DFT results

clean Cu(111) surface, reaction Ru(EtCp)2 → C14H17Ru* + H* (by C-H scission; Ru(EtCp)2 = bis(ethylcyclopentadienyl)ruthenium) at a full inhibitor layer of butanoic acid (bound by nPrCOOH → C4H7O2* + ½ H2; 6.1 per nm²), lateral cell area 1.48 nm², under 10 Pa of gas by transition-state theory on optB88-vdW//r2SCAN+rVV10 (remark: not checked against measurements; a surface atom is drawn up, over an unknown barrier; from a constrained structure, not a true saddle; with estimated vibrations) -> Ea(from adsorbed state, 250 °C) in the Arrhenius rate law 3.73 eV, log10 of the first-order rate constant for reaction of the adsorbed species, in s⁻¹, at 250 °C -22.1, log10 of the reaction probability per impingement at T = 250 °C -35.0
clean Co(0001) surface, reaction CoCp2 → C10H9Co* + H* (by C-H scission; CoCp2 = bis(cyclopentadienyl)cobalt) at a full inhibitor layer of aniline (bound by aniline → C6H6N* + ½ H2; 2.0 per nm²), less one molecule per cell,, lateral cell area 1.47 nm², under 10 Pa of gas by transition-state theory on r2SCAN+rVV10 (remark: not checked against measurements; an unconfirmed saddle; with estimated vibrations) -> Ea(from adsorbed state, 250 °C) in the Arrhenius rate law 0.25 eV, log10 of the reaction probability per impingement at T = 250 °C 0.0